GaAs0.375Sb0.625/AlAs on AlAs0.6Sb0.4(001)
functional: HSE06+SOC
electron barrier from the first layer into the second: 0.0227 eV
hole barrier from the first layer into the second: 0.989 eV
calculated first layer's gap: 0.659 eV
calculated second layer's gap: 1.67 eV

junction between In₀.₁₈₇₅Ga₀.₈₁₂₅As₀.₆₈₇₅Sb₀.₃₁₂₅ and GaSb₀.₅As₀.₅, pseudomorphic on InP(001)
functional: HSE06+SOC
electron barrier from the first layer into the second: 0.254 eV
hole barrier from the first layer into the second: -0.0822 eV
calculated first layer's gap: 0.569 eV
calculated second layer's gap: 0.741 eV

junction between Ge₀.₈₄₃₇₅Si₀.₁₅₆₂₅ and Ge₀.₀₃₁₂₅Si₀.₉₆₈₇₅, pseudomorphic on Si(001)
functional: HSE06+SOC
electron barrier from the first layer into the second: -0.306 eV
hole barrier from the first layer into the second: 0.851 eV
calculated first layer's gap: 0.552 eV
calculated second layer's gap: 1.10 eV

junction between Ga₀.₀₆₂₅In₀.₉₃₇₅As and Al₀.₂₅Ga₀.₇₅As₀.₀₆₂₅Sb₀.₉₃₇₅, pseudomorphic on InP(001)
functional: HSE06+SOC
electron barrier from the first layer into the second: 1.09 eV
hole barrier from the first layer into the second: -0.577 eV
calculated first layer's gap: 0.346 eV
calculated second layer's gap: 0.857 eV

junction between InSb₀.₁₂₅As₀.₈₇₅ and In₀.₁₂₅Al₀.₈₇₅As₀.₅Sb₀.₅, pseudomorphic on InAs(001)
functional: HSE06+SOC
electron barrier from the first layer into the second: 1.16 eV
hole barrier from the first layer into the second: 0.134 eV
calculated first layer's gap: 0.136 eV
calculated second layer's gap: 1.43 eV

junction between Al₀.₀₆₂₅Ga₀.₉₃₇₅As₀.₅Sb₀.₅ and Al₀.₂₅In₀.₇₅As, pseudomorphic on InP(001)
functional: HSE06+SOC
electron barrier from the first layer into the second: -0.364 eV
hole barrier from the first layer into the second: 0.418 eV
calculated first layer's gap: 0.824 eV
calculated second layer's gap: 0.878 eV

junction between InSb₀.₀₆₂₅As₀.₉₃₇₅ and In₀.₁₂₅Al₀.₈₇₅As₀.₅Sb₀.₅, pseudomorphic on GaSb(001)
functional: HSE06+SOC
electron barrier from the first layer into the second: 1.17 eV
hole barrier from the first layer into the second: 0.0186 eV
calculated first layer's gap: 0.208 eV
calculated second layer's gap: 1.39 eV

junction between Ga₀.₆₈₇₅In₀.₃₁₂₅As and In₀.₃₁₂₅Al₀.₆₈₇₅As₀.₁₈₇₅P₀.₈₁₂₅, pseudomorphic on In₀.₂₅Al₀.₇₅As(001)
functional: HSE06+SOC
electron barrier from the first layer into the second: 0.458 eV
hole barrier from the first layer into the second: 0.591 eV
calculated first layer's gap: 0.801 eV
calculated second layer's gap: 1.85 eV

ZnO/Mg0.375Zn0.625O on Cd0.25Zn0.75O(0001)
functional: HSE06+SOC
electron barrier from the first layer into the second: 0.579 eV
calculated first layer's gap: 2.47 eV
calculated second layer's gap: 3.30 eV

junction between GaSb₀.₆₂₅As₀.₃₇₅ and Al₀.₈₁₂₅Ga₀.₁₈₇₅As₀.₈₁₂₅Sb₀.₁₈₇₅, pseudomorphic on InP(001)
functional: HSE06+SOC
electron barrier from the first layer into the second: 0.196 eV
hole barrier from the first layer into the second: 0.689 eV
calculated first layer's gap: 0.648 eV
calculated second layer's gap: 1.53 eV

junction between In₀.₂₅Ga₀.₇₅As₀.₆₈₇₅Sb₀.₃₁₂₅ and In₀.₀₆₂₅Al₀.₅₆₂₅Ga₀.₃₇₅As₀.₄₃₇₅Sb₀.₅₆₂₅, pseudomorphic on InP(001)
functional: HSE06+SOC
electron barrier from the first layer into the second: 0.755 eV
hole barrier from the first layer into the second: 0.0909 eV
calculated first layer's gap: 0.550 eV
calculated second layer's gap: 1.40 eV

CdTe/Zn0.125Cd0.5Mg0.375Te on CdTe(001)
functional: HSE06+SOC
electron barrier from the first layer into the second: 0.351 eV
hole barrier from the first layer into the second: 0.206 eV
calculated first layer's gap: 1.27 eV
calculated second layer's gap: 1.82 eV

junction between Ga₀.₆₂₅In₀.₃₇₅Sb and Ga₀.₄₃₇₅In₀.₅₆₂₅Sb, pseudomorphic on In₀.₁₂₅Al₀.₈₇₅Sb(001)
functional: HSE06+SOC
electron barrier from the first layer into the second: -0.00376 eV
hole barrier from the first layer into the second: -0.0535 eV
calculated first layer's gap: 0.283 eV
calculated second layer's gap: 0.226 eV

junction between Ga₀.₄₃₇₅In₀.₅₆₂₅As and In₀.₅Al₀.₄₃₇₅Ga₀.₀₆₂₅As, pseudomorphic on InP(001)
functional: HSE06+SOC
electron barrier from the first layer into the second: 0.445 eV
hole barrier from the first layer into the second: 0.258 eV
calculated first layer's gap: 0.601 eV
calculated second layer's gap: 1.30 eV

junction between GaSb₀.₉₃₇₅As₀.₀₆₂₅ and Al₀.₆₈₇₅In₀.₃₁₂₅As, pseudomorphic on InP(001)
functional: HSE06+SOC
electron barrier from the first layer into the second: -0.0866 eV
hole barrier from the first layer into the second: 1.11 eV
calculated first layer's gap: 0.688 eV
calculated second layer's gap: 1.71 eV

junction between GaP₀.₃₁₂₅As₀.₆₈₇₅ and Mg₀.₂₅Zn₀.₇₅Se, pseudomorphic on Ge(110)
functional: HSE06+SOC
remark: this method failed a lab check: barrier for electrons
electron barrier from the first layer into the second: 0.0224 eV

junction between Mg₀.₂₅Zn₀.₇₅Se and Al₀.₆₈₇₅In₀.₃₁₂₅P, pseudomorphic on Ge(110)
functional: HSE06+SOC
remark: this method failed a lab check: barrier for electrons
electron barrier from the first layer into the second: -0.000648 eV

junction between Ga₀.₄₃₇₅In₀.₅₆₂₅As and In₀.₁₂₅Ga₀.₈₇₅As₀.₄₃₇₅Sb₀.₅₆₂₅, pseudomorphic on InP(001)
functional: HSE06+SOC
electron barrier from the first layer into the second: 0.450 eV
hole barrier from the first layer into the second: -0.483 eV
calculated first layer's gap: 0.601 eV
calculated second layer's gap: 0.568 eV

junction between In₀.₁₂₅Ga₀.₈₇₅As₀.₁₂₅Sb₀.₈₇₅ and Al₀.₄₃₇₅In₀.₅₆₂₅As, pseudomorphic on GaSb(110)
functional: HSE06+SOC
electron barrier from the first layer into the second: -0.389 eV
hole barrier from the first layer into the second: 0.684 eV
calculated first layer's gap: 0.393 eV
calculated second layer's gap: 0.687 eV

Cd0.25Mg0.75S0.8125Se0.1875/AlAs0.375P0.625 on GaAs0.8125P0.1875(110)
functional: HSE06+SOC
remark: this method failed a lab check: barrier for electrons
electron barrier from the first layer into the second: -0.0382 eV

junction between Ga₀.₃₁₂₅In₀.₆₈₇₅As and AlSb₀.₃₁₂₅As₀.₆₈₇₅, pseudomorphic on In₀.₆₂₅Al₀.₃₇₅As(001)
functional: HSE06+SOC
electron barrier from the first layer into the second: 0.908 eV
hole barrier from the first layer into the second: 0.102 eV
calculated first layer's gap: 0.464 eV
calculated second layer's gap: 1.47 eV

In0.375Ga0.625As/In0.8125Ga0.1875P on In0.375Ga0.625As(001)
functional: HSE06+SOC
electron barrier from the first layer into the second: 0.321 eV
hole barrier from the first layer into the second: 0.441 eV
calculated first layer's gap: 0.743 eV
calculated second layer's gap: 1.51 eV

junction between GaSb₀.₃₁₂₅As₀.₆₈₇₅ and Ga₀.₅In₀.₅As, pseudomorphic on In₀.₂₅Al₀.₇₅As(001)
functional: HSE06+SOC
electron barrier from the first layer into the second: -0.357 eV
hole barrier from the first layer into the second: 0.249 eV
calculated first layer's gap: 0.834 eV
calculated second layer's gap: 0.727 eV

In0.3125Ga0.6875As0.75Sb0.25/In0.25Al0.75As0.75Sb0.25 on InP(001)
functional: HSE06+SOC
electron barrier from the first layer into the second: 0.736 eV
hole barrier from the first layer into the second: 0.358 eV
calculated first layer's gap: 0.495 eV
calculated second layer's gap: 1.59 eV